Formula	Symmetry	Case	Method	Density of states within about 0.4 eV of the Fermi level [states/eV per atom]
orthorhombic Ti$_{2}$HfCN$_{2}$	Immm	ε$_{biaxial}$ = -0.8%, strain plane (100) in the ordered-cell basis	PBE	0.317